DFT-r2SCAN run on Ba2MgAu6Al (space group R-3m) finished: permittivity at 633 nm (ε1) = -5.8, permittivity at 633 nm (ε2) = 15
DFT-r2SCAN run on La2 Pt4 Zn5 (space group Fmmm, #69) finished: permittivity at 633 nm (ε1) = -4.9, permittivity at 633 nm (ε2) = 14
DFT-r2SCAN run on Al5 Ni1 Rh4 (space group P4/mmm, #123) finished: permittivity at 633 nm (ε1) = -1.1, permittivity at 633 nm (ε2) = 13
DFT-r2SCAN run on C1 Ge2 La2 Ni2 (space group C2/m, #12) finished: permittivity at 633 nm (ε1) = 1.9, permittivity at 633 nm (ε2) = 16
DFT-r2SCAN run on B2 YMg (space group Pm-3m, #221) finished: permittivity at 633 nm (ε1) = -2.1, permittivity at 633 nm (ε2) = 18
r²SCAN+rVV10 run on La4 Pt1 Rh1 Te2 (space group P2/m, #10) finished: permittivity at 633 nm (ε1) = 6.9, permittivity at 633 nm (ε2) = 5.1
DFT-r2SCAN run on Ag1 Cu1 Zn6 (space group P-6m2, #187) finished: permittivity at 633 nm (ε1) = 4.6, permittivity at 633 nm (ε2) = 22
DFT-r2SCAN run on Hf1 Mn4 Sn1 (space group F-43m, #216) finished: permittivity at 633 nm (ε1) = 0.26, permittivity at 633 nm (ε2) = 27